{"compound": "clean Cu(111) surface", "system": "dicarbonyl(cyclopentadienyl)cobalt adsorbed on a full inhibitor layer of acetic acid (bound by AcOH → C2H3O2* + ½ H2; 6.7 per nm²), less one molecule per cell,, 1.48 nm² cell", "method": "optB88-vdW//r2SCAN+rVV10", "remark": "not checked against measurements", "molecular adsorption energy (negative if bound) [eV]": -0.78}
{"compound": "clean Ru(0001) surface", "system": "reaction Ru(tmm)(CO)3 → Ru(tmm)(CO)2* + CO* (Ru(tmm)(CO)3 = tricarbonyl(trimethylenemethane)ruthenium) at a full inhibitor layer of butyl(dimethylamino)dimethylsilane (bound by SiMe2(nBu)(NMe2) → SiC8H20N* + ½ H2; 1.9 per nm²), 1.57 nm² cell, gas at 10 Pa", "method": "transition-state theory on optB88-vdW//r2SCAN+rVV10", "remark": "not checked against measurements; from a constrained structure, not a true saddle; the inhibitors move aside, over an unknown barrier; the rate leaves out the wait in a deeper state, so may be far too fast; the top may be a constrained point on the way into the layer; with estimated vibrations", "log10 of the net rate per site in s⁻¹, ignoring competing reactions (150 °C)": 1.3, "log10 of the net rate per site in s⁻¹, ignoring competing reactions (250 °C)": 0.7, "log10 of the net rate per site in s⁻¹, ignoring competing reactions (350 °C)": 0.4}
{"compound": "OH-terminated amorphous HfO2 (6.7 OH nm⁻²)", "system": "reaction O-H* + Hf(OiPr)4 → O-Hf(OiPr)3* + iPrOH (Hf(OiPr)4 = tetraisopropoxohafnium) at a full inhibitor layer of (dimethylamino)trimethylsilane (bound by SiMe3(NMe2) + H* → SiC3H9* + C2H7N; 2.5 per nm²), less one molecule per cell,, 1.19 nm² cell, gas at 10 Pa", "method": "transition-state theory on optB88-vdW//r2SCAN+rVV10", "remark": "not checked against measurements; one patch of a glass that a learned potential made; with estimated vibrations", "log10 of the net rate per site in s⁻¹, ignoring competing reactions (150 °C)": 4.1, "log10 of the net rate per site in s⁻¹, ignoring competing reactions (250 °C)": 4.1, "log10 of the net rate per site in s⁻¹, ignoring competing reactions (350 °C)": 3.9}
{"compound": "amorphous Al2O3 with 7.2 OH per nm²", "system": "reaction [C6H5N]H* + InCp → [C6H5N]In* + CpH (InCp = (cyclopentadienyl)indium) at a full inhibitor layer of aniline (bound by aniline + OH* → C6H6N* + H2O; 4.5 per nm²), 1.11 nm² cell, gas at 10 Pa", "method": "transition-state theory on ωB97M-V//r2SCAN+rVV10", "remark": "not checked against measurements; from a constrained structure, not a true saddle; one patch of a glass that a learned potential made; the slab has a lower form; with estimated vibrations", "log10 of the rate constant of the reaction from the adsorbed state in s⁻¹ (250 °C)": -23.3}
{"compound": "OH-terminated amorphous SiO2 (4.1 OH nm⁻²)", "system": "reaction [C2H3O2]* + CoCp(CO)2 → [C2H3O2]Co(C5H5)(CO)* + CO (CoCp(CO)2 = dicarbonyl(cyclopentadienyl)cobalt) at a full inhibitor layer of acetic acid (bound by AcOH + OH* → C2H3O2* + H2O; 3.4 per nm²), 1.45 nm² cell, gas at 10 Pa", "method": "transition-state theory on rev-vdW-DF2//r2SCAN+rVV10", "remark": "not checked against measurements; an unconfirmed saddle; one patch of a glass that a learned potential made; the slab has a lower form; with estimated vibrations", "Arrhenius activation energy of the reaction from the adsorbed state (250 °C) [eV]": 1.85, "log10 of the rate constant of the reaction from the adsorbed state in s⁻¹ (250 °C)": -5.0, "log10 of the reverse rate constant in s⁻¹ (250 °C)": 11.8, "log10 of the reaction probability per collision (250 °C)": -18.5}
{"compound": "clean TiN(100) surface", "system": "reaction LaCp3 → C15H14La* + H* (by C-H scission, on the surface's metal atoms; LaCp3 = tris(cyclopentadienyl)lanthanum) at a full inhibitor layer of aniline (bound by aniline → C6H6N* + ½ H2; 4.5 per nm²), less one molecule per cell,, 1.78 nm² cell, gas at 10 Pa", "method": "transition-state theory on optB88-vdW//r2SCAN+rVV10", "remark": "not checked against measurements; with estimated vibrations", "Arrhenius activation energy of the reaction from the adsorbed state (250 °C) [eV]": 0.90, "log10 of the rate constant of the reaction from the adsorbed state in s⁻¹ (250 °C)": 4.0, "log10 of the reaction probability per collision (250 °C)": -3.1}
{"compound": "clean W(110) surface", "system": "MoCl5 adsorbed on a full inhibitor layer of butanal (bound by butanal → C4H7O* + ½ H2; 4.0 per nm²), less one molecule per cell,, 1.48 nm² cell, gas at 10 Pa", "method": "transition-state theory on optB88-vdW//r2SCAN+rVV10", "remark": "not checked against measurements; the inhibitors move aside, over an unknown barrier; with estimated vibrations", "log10 of the equilibrium fractional coverage by the intact molecule, ignoring reactions (400 °C)": 0.0}
{"compound": "β-Si3N4(0001) with 6.0 OH and 6.0 NH per nm², carrying the product of O-H* + Ru(cymene)(chd) → O-Ru(cymene)(chd·H)*", "system": "reaction Ru(cymene)(chd·H)* + H2 → Ru(chd·H)(H2)* + cymene, 1.50 nm² cell, gas at 10 Pa", "method": "transition-state theory on HSE06-D3(BJ)//r2SCAN+rVV10", "remark": "not checked against measurements; a lower path may exist; from a constrained structure, not a true saddle; the slab has a lower form; with estimated vibrations", "log10 of the rate constant of the reaction from the adsorbed state in s⁻¹ (250 °C)": 0.0}
{"compound": "H/Si0.5Ge0.5(100)-(2×1) (two H per dimer, one on each atom)", "system": "reaction Si-H* + MoF6 → Si-MoF5* + HF, 1.22 nm² cell", "method": "HSE06-D3(BJ)//r2SCAN+rVV10", "remark": "not checked against measurements; one random arrangement of the alloy", "reaction energy (from the separated reactants to the separated products) [eV]": -0.07}